crystal & system & method & length of the breaking Ru–F bond [angstrom] & Mayer bond order of the breaking Ru–F bond & length of the breaking Si–Cl bond [angstrom] & Mayer bond order of the breaking Si–Cl bond & forming Ru–Cl bond length [angstrom] & Mayer bond index for the forming Ru-Cl bond \\
\hline
transition state for the gas-phase ligand-exchange reaction RuOF4 + SiCl4 → RuOClF3 + SiCl3F & on the S = 0 spin surface & ωB97X-D3(BJ) & 1.95 & 0.53 & 2.15 & 0.84 & 2.48 & 0.57 \\